DFT results

Crystal & Symmetry & System & Functional & Remark & Result \\
\hline
orthorhombic AgAu$_2$In & Pmm2 & [001], [100] shear strain component = +3.6% & WC & - & average DOS within approximately ±0.2 eV of the Fermi level 0.260 states/eV per atom; avg. Fermi velocity v$_F$ 11.43 10⁵ m/s \\
orthorhombic BaCrO$_4$Sr & Pna2$_1$ & - & PBE+U & - & total magnetic moment per atom 0.29 μ_B/atom \\
wurtzite aluminum nitride & P6$_3$mc & uniaxial strain ∥ [11-20]: -4.5% & PBE+D3(BJ) & doubtful: it includes the strain energy of another functional's geometry & strain energy per atom 17.57 meV/atom \\
tetragonal AgAl$_2$Co & P4/mmm & - & DFT-PBE & - & average DOS within approximately ±0.2 eV of the Fermi level 0.341 states/eV per atom; spin polarisation of the electronic states near the Fermi level 7.92 %; largest atomic spin magnetic moment 0.530 μB \\